Calculated properties

At the MACE-MPA-0+D3(BJ) (machine-learned potential) level, ClGaSe (space group Pmmn) shows a formation energy of -0.8 eV/atom.
At the r2SCAN+D3(BJ) level, C14H24Ge2 (space group C2/m) shows a formation energy of -0.1 eV/atom.
According to LAK, AlC2HfW2 (space group P63/mmc) (remark: doubtful: it includes the strain energy of another functional's geometry) has a formation energy of -0.4 eV/atom.
At the r2SCAN-L level, Be2Hg2SeTe3 (space group P3m1) shows a formation energy of -0.2 eV/atom.
At the r2SCAN meta-GGA level, beta-FeB (space group Pnma) (remark: doubtful) shows a formation energy of -0.2 eV/atom. In the lab, it shows a formation enthalpy of -70 kJ/mol (approximate value).
According to PET-OMat-S (machine-learned potential), HfN4Nb2Zr (space group P3m1) (remark: doubtful: it includes the strain energy of another functional's geometry) has a formation energy of -1.0 eV/atom.
At the r2SCAN meta-GGA level, F6Fe2Pb (space group P-31m) shows a formation energy of -2.4 eV/atom.
At the MS2 level, BaO6Pb5 (space group C2/m) (remark: doubtful: it includes the strain energy of another functional's geometry) shows a formation energy of -1.3 eV/atom.
At the MACE-MPA-0+D3(BJ) (machine-learned potential) level, GeO8SiZr2 (space group I-4m2) shows a formation energy of -3.0 eV/atom.
According to DFT-LDA, BaLa5Se8 (space group I-4) (remark: doubtful: it includes the strain energy of another functional's geometry) has a formation energy of -2.1 eV/atom.
According to HSE06 hybrid DFT, Cd3S4Se2Sn3 (space group C2/m) has a formation energy of -0.5 eV/atom.
At the RPA@r2SCAN level, Rh5Ti (space group Cmmm) shows a formation energy of -0.4 eV/atom.
According to r2SCAN+rVV10, SnTe6VZr (space group Cm) has a formation energy of -0.5 eV/atom.
At the r2SCAN meta-GGA level, AgCrPt2 (space group P4/mmm) shows a formation energy of -0.3 eV/atom.
At the MACE-MPA-0 (machine-learned potential) level, CoNiRuV (space group Pmmm) shows a formation energy of -0.2 eV/atom.
According to LAK, Al2B3N3Sb2 (space group R3m) (remark: doubtful: it includes the strain energy of another functional's geometry) has a formation energy of 0.1 eV/atom.